Calculations on the (010) face of monoclinic ordered Cd0.4Hg0.4Zn0.2S (Cm) (8.1 Å film) with DFT (PBEsol) yield a valence band maximum below the vacuum level of 5.82 eV.

Calculations on a sheet of CuI (P-3m1) (2 layers) with SCAN yield a valence band maximum below the vacuum level of 4.95 eV. Experiment gives CuI (F-43m) an ionisation energy of 6 eV (photoemission threshold).

Calculations on the (10-10) face of trigonal La3BiSe2 (P-3m1) (7.6 Å film) with SCAN+rVV10 yield a valence band maximum below the vacuum level of 3.06 eV.

Calculations on the (110) face of orthorhombic SrSnS2 (Pmn21) (11.7 Å film) with HSE12 yield a valence band maximum below the vacuum level of 3.42 eV.

With r2SCAN+D3(BJ)-ATM, we obtain for the (110) face of monoclinic calcium pyrovanadate (Ca2V2O7) (C2/m) (11.2 Å film) a valence band maximum below the vacuum level of 7.02 eV.

Calculations on the (101) face of tetragonal BaCaPb (P4/nmm) (17.8 Å film) with HISS yield a valence band maximum below the vacuum level of 3.90 eV.

With r2SCAN meta-GGA, we obtain for the (001) face of orthorhombic yttrium sesquitelluride (Y2Te3) (Fddd) (12.9 Å film) a valence band maximum below the vacuum level of 5.23 eV.

With DFT (PBEsol), we obtain for the (010) surface of BaAu2SnS4 (I222) (7.7 Å film) a valence band maximum below the vacuum level of 6.01 eV.

Calculations on the (110) face of orthorhombic YSO (Cmce) (5.1 Å film) with r2SCAN meta-GGA yield a valence band maximum below the vacuum level of 4.94 eV.

With mTASK, we obtain for the (11-20) face of trigonal MgPbSnSe3 (P3m1) (10.3 Å film) a valence band maximum below the vacuum level of 4.34 eV.

With GAM, we obtain for the (010) face of orthorhombic RbAu2PSe4 (I222) (4.0 Å film) a valence band maximum below the vacuum level of 5.07 eV.

With r2SCAN meta-GGA, we obtain for the (110) surface of In2TeS (Pmn21) (15.6 Å film) a valence band maximum below the vacuum level of 5.44 eV.